DFT results

Formula & Space group & Case & experimental value & Functional & Remark & Result \\
\hline
TaNi3 & R-3m & (0001) surface, 6.4 Å film & - & SCAN+rVV10 & doubtful: it includes the strain energy of another functional's geometry & surface energy 2.7 J m-2 \\
HfRuNiZn & Pmmm, orthorhombic & Ti replacing Hf, 12.5% Ti doping & - & rMS-RPBEl & - & near-Fermi-level density of states (DOS, window half-width ≈ 0.4 eV) 0.267 states/eV per atom \\
BaMgS₂ & Pmmn, orthorhombic & (001) slab, 9.4 Å thick film & - & HSE06 & - & calculated band-gap energy 3.2 eV \\
RhGa₃ & P4₂/mnm, tetragonal & (100) slab, 16.2 Å thick film & - & r2SCAN & - & workfunction 4.6 eV \\
MgO & P6₃mc, hexagonal & (112̄0) slab, 6.5 Å thick film & MgO (Fm-3m): mean surface energy = 1.04 J/m² (powder, heat of solution) & r2SCAN & - & surface energy 1.5 J m-2 \\
Ga₂AlNP₂ & Cm, monoclinic & In replacing Ga (site 1 of 4), 1-in-12 replacement & - & HSE06 & doubtful: it includes the strain energy of another functional's geometry & ΔE_sub 0.3 eV \\
BNbO₄ & F4̄3m, cubic & P replacing O, 1-in-16 replacement & - & PBEsol & - & calculated E_gap (HOMO-LUMO) 1.023 eV \\
PdF₅ & C2/c, monoclinic & neutral interstitial F, calculated in a cell of 36 atoms & - & HSE06+D3(BJ) & - & near-Fermi-level density of states (DOS, window half-width ≈ 0.4 eV) 0.358 states/eV per atom \\
Sn₄SSe₂Te & P4/mmm, tetragonal & - & - & PET-MAD-S 1.6 (machine-learned potential) & - & volume per atom 28 Å³/atom \\
Tl₂MnSiSe₄ & I4̄2m, tetragonal & (100) slab, 4.0 Å thick film & - & r2SCAN+rVV10 & not the ground state & net spin moment 0.6 μ_B/atom \\
Ir₃Ni & Pmmm, orthorhombic & (110) slab, 8.7 Å thick film & - & TM & doubtful: it includes the strain energy of another functional's geometry & surface energy 2.8 J m-2 \\
Zn2HgS3 & P1 & - & - & PET-MAD-S 1.6+D3(BJ) (machine-learned potential) & - & isotropic shear modulus μ (Hill approximation) 29.56 GPa; polycrystalline Young's modulus (Hill) 77.09 GPa; maximum phonon frequency at Γ (simulation cell) 361.0 cm-1; Poisson's ratio νH in the Hill approximation 0.304; isotropic aggregate VP 4.134 km/s; polycrystalline shear wave velocity 2.194 km/s \\
PtCu₂Al & I4̄m2, tetragonal & neutral Cu-on-Pt antisite defect, relative to the pure elements, supercell of 32 atoms & - & HSE06 & doubtful: it includes the strain energy of another functional's geometry & defect formation energy 1.5 eV \\
TaNbAu2 & Cmm2 & (010) surface, 8.4 Å film & - & MS-B86bl & - & near-Fermi-level density of states (DOS, window half-width ≈ 0.2 eV) 0.757 states/eV per atom \\
HfTiB₄ & I4̄m2, tetragonal & Nb replacing Ti, 1-in-9 replacement & - & HSE06 & doubtful: it includes the strain energy of another functional's geometry & ΔE_sub 0.4 eV \\
KAgSe & P4/nmm, tetragonal & (100) slab, 8.9 Å thick film & - & HSE06 & - & EA 2.5 eV \\
Cu₃Zn & C2/m, monoclinic & - & - & r2SCAN & - & lattice parameter a 5.118 Å; length of lattice vector b 5.118 Å; c 7.715 Å \\
SrCa₂Al & - & (110) surface slab, thickness ≈ 8 Å, indices referred to the ordered cell, Sc substituted for the outermost Ca & - & HSE06 & - & calculated band-gap energy 0.0 eV \\
YSc₆N₇ & Immm, orthorhombic & C replacing N (site 2 of 4), 7.14% C doping & - & r2SCAN & - & lattice parameter a 3.229 Å; length of lattice vector b 4.559 Å; c 22.72 Å; mean dopant–neighbour distance over the 6 closest atoms 2.346 Å; change in cell volume per atom 0.682 % \\
CaMg₂LaAg₄ & R3̄m, rhombohedral & neutral Ca vacancy defect, relative to the pure elements, supercell of 32 atoms & - & HSE06 & doubtful: it includes the strain energy of another functional's geometry & defect formation energy 1.0 eV \\
MoWCrPdN & Pmmm, orthorhombic & - & - & r2SCAN & - & calculated band-gap energy 0.0 eV \\
Ru₂CoAl₂ & I4/mmm, tetragonal & - & - & LDA & without LO-TO splitting & top zone-centre optical mode 401 cm-1 \\
RuRh₂Al₃ & P4/mmm, tetragonal & Zn replacing Al (8-fold site), 1-in-12 replacement & - & LDA & doubtful: it includes the strain energy of another functional's geometry & ΔE_sub 1.4 eV \\
Sc5Sn2Sb & I4/mcm & neutral Sc vacancy (14-fold site), 32-atom cell & - & PBEsol & doubtful: the average over energy may be far from the value at the Fermi level itself, and can even change the other way & near-Fermi-level density of states (DOS, window half-width ≈ 0.4 eV) 1.050 states/eV per atom \\